Simulation summary

Within PBEsol, cubic F6HfMg (Fm-3m, #225) is found to have a V/N of 15.8 Å³/atom.
Within r²SCAN+rVV10, BaAuIn3 (I4mm) is found to have a V/N of 27.3 Å³/atom.